Within RPBE//rev-vdW-DF2, the reaction chd* → cyclo[CH2CHCHCHCHCH]* + H* on Ru(0001) precovered with 9.8 O per nm² (1.02 nm² cell, chd: 1,3-cyclohexadiene) (remark: the layer rearranges into a higher form than its reference, and a lower one may exist; the reactant is unbound in this method, so this means little) is found to have a forward barrier Ea,fwd, referenced to the adsorbed reactant of 0.57 eV.

CHC(C)O* → CCO* + CH* on Rh(211) precovered with 16.9 O atoms/nm² (1.07 nm² surface supercell) was studied in RPBE//rev-vdW-DF2 (remark: the surface itself rearranges; the layer rearranges into a higher form than its reference, and a lower one may exist; an adsorbed state may be short-lived; the layer has a lower arrangement that the search missed; may include a further rebuilding of the surface; the layer is metastable), where its forward barrier Ea,fwd, referenced to the adsorbed reactant equals 1.02 eV.